DFT results

## Na3LiB2F10 (C2/m)
vdW-DF-cx results
remark: doubtful: the cell and its end members may not have kept one structure
enthalpy of mixing ΔH_mix from the I41/amd end members Li2BF5 and Na2BF5: -2.918 meV atom⁻¹

## NaLiBF5 (#15)
r2SCAN+D3(BJ) results
remark: doubtful: it includes the strain energy of another functional's geometry
enthalpy of mixing ΔH_mix from the I41/amd end members Li2BF5 and Na2BF5: -1.429 meV atom⁻¹

## NaLi3B2F10 (#12)
DFT (r2SCAN) results
remark: doubtful: the cell and its end members may not have kept one structure
enthalpy of mixing ΔH_mix from the I41/amd end members Li2BF5 and Na2BF5: 4.587 meV atom⁻¹